First-principles data

formula & system & theory & quadrupole coupling eQVzz/h of ²⁷Al [MHz] & net spin on the atom (in its Voronoi cell) [electrons] \\
\hline
wurtzite aluminum nitride & Ti replacing Al complexed with Li replacing Al, charge -2, spin 1/2, about Cs symmetry, nucleus: Al with 4 N at 1.85 to 1.90 Å, 3.21 Å from the atom with the most spin, mean of 2 alike & PBEsol on HSE06 geometries & -2.77 & 0.006 \\
alpha-alumina & N replacing O complexed with Hf replacing Al, charge -1, spin 1/2, about C1 symmetry, nucleus: Al with 6 O at 1.85 to 2.00 Å, 3.46 Å from the atom with the most spin & PBEsol on HSE06 geometries & -5.70 & 0.004 \\